DFT results

With r2SCAN meta-GGA, we obtain for Ni₂CuGa (space group P4/mmm) an energy of formation of -0.26 eV/atom. With rVV10, we obtain for C₆H₈B₂Se₄ (space group P-1) an energy of formation of -0.05 eV/atom. Calculations on Mg2Sc2Cu (space group I4/mmm) with r2SCAN meta-GGA yield an energy of formation of -0.14 eV/atom. With DFT-LDA, we obtain for PtTl₂F₆ (space group P-3m1) an energy of formation of -1.79 eV/atom. Calculations on Ga₇P₄As₃ (space group R3m) with vdW-DF-C09 yield an energy of formation of -0.34 eV/atom. Calculations on Co2Te (space group Cmcm) with DFT-LDA (remark: doubtful: it includes the strain energy of another functional's geometry) yield an energy of formation of -0.06 eV/atom. With RPA@r²SCAN, we obtain for Sc₂TiC₃ (space group P-3m1) an energy of formation of -0.49 eV/atom. Calculations on Li₂CdSiTe₄ (space group P1) with DFT (PBEsol) yield an energy of formation of -0.42 eV/atom. Calculations on Cu₄In₃Sn₂Sb (space group P3m1) with DFT-LDA (remark: doubtful: it includes the strain energy of another functional's geometry) yield an energy of formation of 0.07 eV/atom. Calculations on sodalite-type Sr₄Al₆O₁₂S with SCAN+rVV10 yield an energy of formation of -3.34 eV/atom. Calculations on In7P2AsSb4 (space group R3m) with MS-PBEl (remark: doubtful: it includes the strain energy of another functional's geometry) yield an energy of formation of -0.11 eV/atom. Calculations on Ti2Au2AlIn (space group P-4m2) with r2SCAN meta-GGA yield an energy of formation of -0.45 eV/atom. Calculations on Cu2MnSnS4 (space group Aem2) with DFT (PBEsol) yield an energy of formation of -0.35 eV/atom. With r2SCAN meta-GGA, we obtain for Nb₂AuAl (space group I4/mmm) an energy of formation of -0.37 eV/atom. Calculations on MnBSn (space group P21/m) with HSE06 hybrid DFT (remark: doubtful: the cells may be in different spin or electronic states, so their differences needn't come from the stated change) yield an energy of formation of 0.88 eV/atom. With PET-MAD-S 1.6 (machine-learned potential), we obtain for ordered NaMg₀.₅Hg₀.₅F₃ (space group R3) (46% unlike-species pairs, R3 ordering) an energy of formation of -2.81 eV/atom.